Simulation summary

| Compound | Symmetry | Functional | Incompressibility [GPa] |
|---|---|---|---|
| KLaTe2 | R-3m, #166 | r2SCAN | 27 |